[r²SCAN + spin-orbit coupling] ScP3O9 (Cc), holes (remark: The holes are so heavy that they may hop rather than move in bands, which the calculation assumes): Seebeck coefficient at 900 K (doping 1e+18 per cm³) = 798 μV/K, Seebeck coefficient at 900 K (doping 1e+19 per cm³) = 599 μV/K, Seebeck coefficient at 900 K (doping 1e+20 per cm³) = 400 μV/K, Seebeck coefficient at 900 K (doping 1e+21 per cm³) = 200 μV/K
[r²SCAN + spin-orbit coupling] Sn3SeS3 (P21/m), hole transport (remark: The undoped crystal's own electrons and holes change the coefficient by 10 μV/K or more up to 10¹⁹ per cm³ at 300 K, up to 10²⁰ at 600 K and up to 10²⁰ at 900 K, and the second set's often at heavier doping and lower temperature too. Those values, of which some even have their sign reversed, hang on the overlap, and on giving electrons and holes the same relaxation time. r2SCAN can close a real gap. HSE06 gives these bands a gap of 0.20 eV): Seebeck coefficient at 600 K (doping 1e+18 per cm³) = 11 μV/K, Seebeck coefficient at 600 K (doping 1e+19 per cm³) = 27 μV/K, Seebeck coefficient at 600 K (doping 1e+20 per cm³) = 81 μV/K, Seebeck coefficient at 600 K (doping 1e+21 per cm³) = 22 μV/K
[HSE06 + spin-orbit coupling] Sr2SnF8 (C2/m), holes: Seebeck coefficient at 300 K (doping 1e+18 per cm³) = 732 μV/K, Seebeck coefficient at 300 K (doping 1e+19 per cm³) = 534 μV/K, Seebeck coefficient at 300 K (doping 1e+20 per cm³) = 334 μV/K, Seebeck coefficient at 300 K (doping 1e+21 per cm³) = 121 μV/K
[r²SCAN and HSE06] Ag2CuP4O12 (C2/c): highest polar longitudinal frequency = 1310 cm-1